Simulation summary

| compound | space group | system | theory | QTAIM charge of the Hf atom with the defect in the +1 charge state [e] | QTAIM charge of the Hf atom with the defect in the 0 charge state [e] |
|---|---|---|---|---|---|
| luzonite Ga3AlAs4 | P-43m | Hf on Al's site, an ordered alloy | r²SCAN | 1.85 | 1.66 |